[DD-PBE0 on HSE06 geometries] Si, substitutional Sb atom adjacent to a substitutional C atom, charge 0, spin 1/2, about C3v symmetry, nucleus: Sb with 3 Si at 2.57 to 2.58 Å and 1 C at 2.58 Å, part of the defect, 2.58 Å from the atom with the most spin: quadrupole coupling eQVzz/h of ¹²¹Sb = -127 MHz, net spin on the atom (in its Voronoi cell) = 0.129 electrons